According to r2SCAN ΔSCF, substitutional Sn on the Al site (SnAl) in aluminium nitride (AlN) (charge -1, atom: Al with 5 N at 1.95 to 2.04 Å, 4.7 Å from the defect) (remark: such values missed their lab check, which had only other elements) has a core-level Al 2p binding-energy shift (relative to the perfect crystal) of -0.71 eV, an initial-state part of the Al 2p shift (relative to the perfect crystal) of -0.58 eV and a final-state (screening) part of the Al 2p shift (relative to the perfect crystal) of -0.13 eV.
According to PBEsol ΔSCF on r2SCAN geometries, substitutional C on the O site (CO) in alpha-aluminum(III) oxide [R-3c] (charge +2, atom: Al with 5 O at 1.78 to 2.01 Å and 1 C at 2.06 Å, 2.0 Å from the defect) (remark: such values missed their lab check, which had only other elements) has a core-level Al 2p binding-energy shift (relative to the perfect crystal) of 0.72 eV.